- thermal ALD of PtSi on Si-terminated PtSi(011) (axes b < a < c) from Pt(CH3)2(CO)2, then SiCl4, then H2, doses: 10 Pa for 2 s then 100 Pa for 10 s then 100 Pa for 10 s, with 5 s purges: a mean-field microkinetic model on optB88-vdW//rev-vdW-DF2 (worse than guessing on published processes) (remark: this model missed its lab check; growth from the precursor alone may be false; the model has no sink for the precursor's carbon, so any that stays limits growth; saturation is unsure, as dense layers rebuild the surface; unlimited, CVD-like growth from an endless supply of gas, off the film's composition, with solid C favoured) net Pt growth per cycle at 300 °C 1.4 atoms/nm², net Si growth per cycle at 300 °C 0.00 atoms/nm², net Pt growth per cycle at 400 °C 11 atoms/nm², net Si growth per cycle at 400 °C 0.033 atoms/nm²